crystal & space group & case & functional & remark & result \\
\hline
tetragonal Sr2Ni4AlGe3 & P-4m2 & neutral vacant Ge site (4-fold site), 30-atom cell & DFT-r2SCAN & - & mean outward shift of the defect site's first shell of neighbours 0.134 Å; largest shift of a host atom 0.142 Å \\
ScMo5 & Cmmm & - & optPBE-vdW & - & density of states within about 0.2 eV of the Fermi level 0.606 states/eV per atom \\
tetragonal Ta3Ru2Al (110) surface & P4/mmm & 4.2 Å film & DFT-PBEsol & - & work function 4.36 eV \\
orthorhombic NiSeO3 (100) surface & Pnma & 11.7 Å film & PET-OMat-S (machine-learned potential) & not the ground state & surface energy 0.56 J/m² \\
hexagonal SrRh4Ga6 & P-6m2 & - & MS-B86bl & - & density of states within about 0.4 eV of the Fermi level 0.415 states/eV per atom \\
tetragonal V2MoO6 (100) surface & P42/mnm & 9.3 Å film & DFT-HSE06 & doubtful: it includes the strain energy of another functional's geometry & surface energy -0.62 J/m² \\
δ′-Ti2N (101) surface & I41/amd & 3.7 Å film & DFT-HSE06 & - & density of states within about 0.2 eV of the Fermi level 0.497 states/eV per atom \\
monoclinic ordered PbSn2S1.5Se1.5 (110) surface & P2/m & 7.2 Å film & DFT (LDA) & doubtful: it includes the strain energy of another functional's geometry & surface energy 0.45 J/m² \\